Q: What does r²SCAN with HSE06 band edges give for a carbon atom occupying an arsenic lattice site in FeAs4 [C2221, #20] (Wyckoff position 8c at (0.22, 0.48, 0.7), growth conditions giving the defect its lowest formation energy)?
A: The formation energy with Fermi level in mid gap is 2.96 eV.